Formula & System & Theory & Minimum Cl(molecule)–W(surface) distance [angstrom] & Minimum Mo(molecule)–W(surface) distance [angstrom] & z-position of the precursor Mo relative to the top heavy atom of the undisturbed layer [angstrom] & Bader net charge of the adsorbate [e] \\
\hline
clean (110) facet of W & MoCl5 adsorbed on a full inhibitor layer of aniline (bound by aniline → C6H6N* + ½ H2; 2.7 per nm²), less one molecule per cell,, 1.48 nm² periodic slab model & r2SCAN+rVV10 & 2.46 & 2.74 & 0.0 & -1.80 \\